trigonal Ca2AsI [No. 156], Sn on the As site (SnAs), doped with 25% tin by DFT-r2SCAN => lattice constant a 4.491 Å, lattice constant c 8.172 Å, mean distance from the doped site to its 6 nearest neighbours 3.092 Å, change in volume per atom 3.307 %
stibioclaudetite (SbAsO3), Si on the Sb site (SiSb), substitution level 1/8 by r2SCAN+D3(BJ) => lattice constant a 4.599 Å, lattice constant b 13.02 Å, lattice constant c 6.750 Å, mean distance from the doped site to its 3 nearest neighbours 1.652 Å, change in volume per atom 0.233 %
ScGeO, (100) film, thickness: approx. 7 Å, indexing: ordered cell by DFT-PBEsol => lattice constant a 3.694 Å, lattice constant b 6.750 Å, mean distance to the nearest neighbour 2.187 Å, height between the outermost atoms 5.637 Å
TaSn2Se6, sheet by DFT-r2SCAN => lattice constant a 3.713 Å, lattice constant b 20.28 Å, height between the outermost atoms 3.225 Å
monoclinic Al2B5N7 [No. 8] by r2SCAN+rVV10 => lattice constant a 4.416 Å, lattice constant b 18.29 Å, lattice constant c 3.148 Å
rhombohedral Y2Ga2Se [No. 166] by DFT-r2SCAN => lattice constant a 4.111 Å, lattice constant c 22.87 Å, density 5.898 g/cm³, mean distance to the nearest neighbour 2.749 Å, shortest distance between two atoms 2.449 Å
Cu2Sb-type MnAlGe [P4/nmm], Mg substituting for Al, 1 in 8 by DFT-PBEsol => lattice constant a 3.841 Å, lattice constant c 5.906 Å, mean distance from the doped site to its 9 nearest neighbours 2.701 Å, change in volume per atom 1.047 %
chalcopyrite cadmium silicon phosphide, Br on the P site (BrP), substitution level 1/16 by DFT-HSE06 => lattice constant a 5.692 Å, lattice constant c 10.71 Å, mean distance from the doped site to its 4 nearest neighbours 2.747 Å, change in volume per atom 1.955 %
tetragonal Sr2CoMoO6 [No. 87], Na on the Sr site (NaSr), substitution level 1/6 by DFT-r2SCAN (remark: not the ground state) => lattice constant a 5.508 Å, lattice constant c 7.935 Å, mean distance from the doped site to its 12 nearest neighbours 2.801 Å, change in volume per atom -1.494 %
monoclinic Ge7SSe2Te4 [No. 8], Bi on the Te site (BiTe) (site 2 of 4), substitution level 1/12 by DFT-r2SCAN => lattice constant a 7.934 Å, lattice constant b 4.024 Å, lattice constant c 23.29 Å, mean distance from the doped site to its 6 nearest neighbours 3.019 Å, change in volume per atom 1.421 %
tetragonal MgLaY [No. 107] by DFT-r2SCAN => lattice constant a 3.847 Å, lattice constant c 12.87 Å
tetragonal MgSc2Sn [No. 123] by DFT-r2SCAN => lattice constant a 4.532 Å, lattice constant c 4.322 Å